Calculated properties

a free-standing (101) film of 6 cation layers cut from anatase (I41/amd) TiO2, 2×1 cell, bare, doped with 1 Ca for Ti and 1 O vacancy per 39 Å² cell, dopants in the middle layers; one-shot HSE06 on r2SCAN+rVV10 orbitals and geometries (remark: not checked against measurements; one-shot gaps come out too wide in this compound; the k-mesh can miss a band edge); electron affinity Eea of the termination with the higher vacuum energy: 4.13 eV; electron affinity (EA) on the lower-vacuum-level side: 4.05 eV; calculated E_gap (counting any surface states): 4.3 eV
substrate-free ultrathin film of anatase-type TiO2 (parent space group I41/amd, (101) orientation, 6 cation layers), 2×1, bare, 1 Al for Ti and 1 interstitial H per cell (39 Å²), dopants in the cation layer just beneath the outermost one; one-shot HSE06 on r2SCAN+rVV10 orbitals and geometries (remark: not checked against measurements; one-shot gaps come out too wide in this compound; the k-mesh can miss a band edge); electron affinity of the surface near the dopants: 4.09 eV; electron affinity Eea of the film face away from the dopants: 4.22 eV; calculated E_gap (counting any surface states): 4.2 eV
freestanding (-111)-oriented monoclinic ZrO2 (P21/c) thin film with a thickness of 6 cation layers, bare, doped with 2 N for O and 1 O vacancy per 44 Å² cell, dopants in the second cation layer; r2SCAN+rVV10 (remark: not checked against measurements; includes a move of the O vacancy to the surface; the k-mesh can miss a band edge); electron affinity of the surface near the dopants: 2.51 eV; electron affinity Eea of the film face away from the dopants: 2.97 eV; calculated E_gap (counting any surface states): 3.8 eV
freestanding (100)-oriented monoclinic HfO2 (P21/c) thin film with a thickness of 6 cation layers, with 1 × (3 O → 2 N) substitution on each surface per 27 Å² cell; HSE06 on r2SCAN+rVV10 geometries (remark: not checked against measurements; the k-mesh can miss a band edge); electron affinity from the bulk CBM, averaged over both surfaces: 0.90 eV
substrate-free ultrathin film of anatase-type TiO2 (parent space group I41/amd, (101) orientation, 6 cation layers), 2×1 lateral cell (39 Å²), no adsorbates, 2 substitutional Dy at Ti sites and 1 V_O, dopants in the subsurface cation layer; one-shot HSE06 on r2SCAN+rVV10 orbitals and geometries (remark: not checked against measurements; one-shot gaps come out too wide in this compound; the k-mesh can miss a band edge; 4f levels left out); electron affinity of the surface near the dopants: 3.68 eV; electron affinity Eea of the film face away from the dopants: 4.12 eV; calculated E_gap (counting any surface states): 4.3 eV